First-principles data

SevenNet-l3i5 (machine-learned potential) run on BaPdTe2 in I-4m2 finished: shear modulus (Hill average) = 11.59 GPa, Young's modulus (Hill average) = 32.30 GPa, elastic constant C11 = 70.00 GPa, elastic constant C12 = 31.09 GPa, elastic constant C13 = 47.18 GPa, elastic constant C33 = 63.98 GPa